Calculated properties

At the PBEsol on HSE06 geometries level, Hf on Si's site next to interstitial O in β-Si3N4 (P63/m) (charge -1, spin 1/2, about C1 symmetry) (remark: this charge is never the stable one) shows a sum of Hf atomic spin populations of -0.01 electrons, a sum of N atomic spin populations of 0.54 electrons, a sum of O atomic spin populations of 0.45 electrons and a sum of Si atomic spin populations of 0.01 electrons. According to r2SCAN on HSE06 geometries, substitutional Sc on the Hf site paired with substitutional Y on the Hf site (ScHf–YHf) in ordered Hf$_{0.5}$Zr$_{0.5}$O$_2$ (Pc, No. 7) (ferroelectric orthorhombic phase with alternating (001) planes of Hf and Zr, q = -1, S = 1/2, near-C1 symmetry) (remark: this charge is never the stable one) has a sum of Hf atomic spin populations of -0.01 electrons, a sum of O atomic spin populations of 1.03 electrons, a sum of Sc atomic spin populations of -0.02 electrons, a sum of Y atomic spin populations of 0.00 electrons and a sum of Zr atomic spin populations of -0.02 electrons. According to HSE06 hybrid DFT, Hf on Si's site next to S on O's site in α-quartz SiO2 (P3221) (charge +1, spin 1/2, about C1 symmetry) has a sum of Hf atomic spin populations of -0.01 electrons, a sum of O atomic spin populations of 0.13 electrons, a sum of S atomic spin populations of 0.87 electrons and a sum of Si atomic spin populations of 0.01 electrons. At the HSE06 hybrid DFT level, substitutional vanadium on the Hf site in monoclinic hafnium oxide (net charge -1, spin quantum number 1, approx. C1 local symmetry) shows a sum of Hf atomic spin populations of 0.02 electrons, a sum of O atomic spin populations of 0.09 electrons and a sum of V atomic spin populations of 1.89 electrons. According to r2SCAN on HSE06 geometries, substitutional Hf on the In site paired with substitutional Zn on the In site (HfIn–ZnIn) in c-indium oxide (charge state +1, total spin 1/2, In sites with CN = 6 (avg. In–O 2.19 Å) and CN = 6 (avg. 2.19 Å), point group ≈ C1) (remark: a lower, rearranged state exists) has a sum of Hf atomic spin populations of 0.00 electrons, a sum of In atomic spin populations of -0.02 electrons, a sum of O atomic spin populations of 0.98 electrons and a sum of Zn atomic spin populations of 0.04 electrons.